Simulation summary

| Compound | System | Theory | Result |
|---|---|---|---|
| orthorhombic rhodium germanide | r2SCAN structure, axes b < a < c | PBEsol | ρ₀λ product along a (constant mean free path approximation) 33.3 ×10⁻¹⁶ Ω m²; b-axis ρ₀λ figure of merit in the constant-mean-free-path approximation 7.78 ×10⁻¹⁶ Ω m²; ρ₀λ product along c (constant mean free path approximation) 18.6 ×10⁻¹⁶ Ω m²; resistivity times electron mean free path (same λ for all states, from the directional mean of the conductivity) 14.1 ×10⁻¹⁶ Ω m² |
| ThCr2Si2-type YIr2Si2 | r2SCAN structure | LAK | ρ₀λ product along a (constant mean free path approximation) 21.5 ×10⁻¹⁶ Ω m²; ρ₀λ product along c (constant mean free path approximation) 12.3 ×10⁻¹⁶ Ω m²; resistivity times electron mean free path (same λ for all states, from the directional mean of the conductivity) 17.2 ×10⁻¹⁶ Ω m² |